Formula, Symmetry, Theory, Fe atomic magnetic moment μ(Fe) [μB], Ir atomic magnetic moment μ(Ir) [μB]
Nb14FeIr, P4/mmm, r2SCAN, 2.31, -0.04